Calculated properties

- wurtzite AlN (space group P63mc), B on Al's site next to Ca on Al's site, charge +1, spin 1, about C1 symmetry, nucleus: Al with 4 N at 1.87 to 1.90 Å, 4.31 Å from the atom with the most spin: r2SCAN on HSE06 geometries (remark: the isotropic part lacks core polarization) isotropic ²⁷Al hyperfine coupling a -13.5 MHz, axial ²⁷Al hyperfine coupling b (A∥ = a + 2b) 0.37 MHz
- corundum (aluminium oxide), Zr_Al–Ca_Al pair, charge -1, spin 1/2, about C3 symmetry, nucleus: Al with 6 O at 1.84 to 2.01 Å, 3.53 Å from the atom with the most spin, mean of 3 alike: r2SCAN on HSE06 geometries (remark: the isotropic part lacks core polarization) isotropic ²⁷Al hyperfine coupling a 3.46 MHz, axial ²⁷Al hyperfine coupling b (A∥ = a + 2b) 0.59 MHz